First-principles data

compound  space group  method  remark  ΔH_f [eV atom⁻¹]  lab value
Ga2InN2Sb  Cm  MACE-MPA-0 (machine-learned potential)  -  -0.03  -
intermetallic Y2Zr2Ag  I4/mmm  HSE  -  -0.03  -
lanthanum indium mercury silicide LaIn2HgSi  I4mm  GGA-PBEsol  -  -0.31  -
cesium lead chloride CsPbCl3  Cmcm  PET-OMat-S (machine-learned potential)  -  -1.70  -
wurtzite AlN  -  RPA@r2SCAN  -  -1.61  formation enthalpy -1.65 eV/atom (298 K, dissociation pressure)
hafnium platinum silicide HfPtSi  F-43m  SCAN  -  -1.28  -
intermetallic TaPdRhAl  I4/mmm  GGA-PBEsol  -  -0.72  -
In4Al2NSb2As3  Pm  GGA-PBEsol  -  -0.06  -
tungsten aluminum carbide W8Al3C  P422  MACE-MPA-0 (machine-learned potential)  -  0.25  -
HfInSe2  R-3m  SevenNet-l3i5 (machine-learned potential)  -  -0.95  -
intermetallic CdAg3  P-6m2  MS-PBEl  -  -0.01  -
AsCo4S4Sb3  P1  MS1  -  -0.42  -
niobium tungsten silicide NbW3Si8  Pmmm  MACE-MPA-0 (machine-learned potential)  -  -0.39  -
Mg5O2Te3  I-4m2  rMS-RPBEl  -  -1.33  -
radium strontium hafnium oxide Ra2SrHf2O7  I4/mmm  MS2  doubtful: it includes the strain energy of another functional's geometry  -3.36  -
lithium yttrium bismuth telluride Li2YBiTe4  P2/m  AM05  -  -0.89  -
PdAuPtSn2  P3m1  DFT-LDA  -  -0.33  -
cesium lithium iridium chloride Cs2LiIrCl6  Fm-3m  PET-MAD-S 1.6 (machine-learned potential)  -  -1.66  -
Li2InAlS2Se2  P1  HSE  -  -1.19  -
zirconium nitride Zr2N  P-3m1  HSE  -  -1.31  -
Hg4S3Se3Zn2  P3m1  r²SCAN  -  -0.42  -
intermetallic Ti2Ru3Ga  P4/mmm  DFT-LDA  -  -0.69  -
zirconium hafnium tantalum nitride ZrHf2TaN4  P2/m  SevenNet-0 (machine-learned potential)  -  -1.57  -
cesium lithium antimonide CsLi2Sb  R-3m  HSE  -  -0.66  -